Within HSE06, the (110) surface plane of Rh3Ni (Pmmm, orthorhombic) (6.5 Å slab) is found to have a calculated energy gap of 0.00 eV.